Calculated properties

Calculations on the reaction O-H* + SiH3(NsBu2) → O-SiH2(NsBu2)* + H2 (first ligand exchange; NsBu2 = di-sec-butylamido) on (101) face of α-cristobalite (SiO₂) bearing 4.9 single silanols (≡Si–OH) per square nanometre (1.63 nm² cell) with transition-state theory on HSE06-D3(BJ)//r²SCAN+rVV10 with a ωB97M-V cluster correction (remark: r2SCAN+rVV10 missed its lab check on barriers) yield a log_10 k(100 °C) for barrier crossing by the adsorbed reactant (k in s⁻¹) of -9.1, a log_10 k(200 °C) for barrier crossing by the adsorbed reactant (k in s⁻¹) of -4.6, a log_10 k(300 °C) for barrier crossing by the adsorbed reactant (k in s⁻¹) of -1.7 and a log_10 k(400 °C) for barrier crossing by the adsorbed reactant (k in s⁻¹) of 0.3.